DFT results

formula & space group & theory & lowest optical-branch frequency at the BZ center (negative for an imaginary mode) [cm^-1] \\
\hline
MgInAsSe & R3m & SevenNet-0 (machine-learned potential) & 54.19 \\